First-principles data

[r²SCAN] nickel atom in place of aluminum at the Σ5 [001](210) symmetric tilt grain boundary in L12 Al3Sc, Al substitutional site, 1.9 Å off the boundary plane, 1 solute/1.12 nm² (remark: not checked against measurements): energy change on moving the solute from a substitutional site in bulk Al3Sc to the segregation site = -0.64 eV